{"formula": "tetragonal LaScCu2", "sg": "P4/mmm", "case": "with the lattice vectors of LaScZn2", "xc": "PET-OMat-S (machine-learned potential)", "lowest optical-branch frequency at the BZ center (negative for an imaginary mode) [1/cm]": 59.75}
{"formula": "Ag2PbSnS2Se2", "sg": "C2", "xc": "GGA-PBEsol", "lowest optical-branch frequency at the BZ center (negative for an imaginary mode) [1/cm]": 30.18}